Calculated properties

uncovered (0001) face of ruthenium, surface Ru atom (bonded to 9 Ru, and to Ti of the adsorbate; 0.1 Å below the adsorbate-free surface's top heavy atom) beside intact adsorbed TiCl4, surface coverage 0.99 nm⁻² | r²SCAN ΔSCF on r²SCAN+rVV10 geometries (remark: its lab check passed, but had no case like this) | core-level Ru 3d5/2 binding energy (from the Fermi level, calibrated to one measured line): 279.52 eV | core-level Ru 3d5/2 binding-energy shift (relative to the substrate's own line): -0.47 eV | initial-state part of the Ru 3d5/2 shift (relative to the substrate's own line): -0.71 eV | final-state (screening) part of the Ru 3d5/2 shift (relative to the substrate's own line): 0.24 eV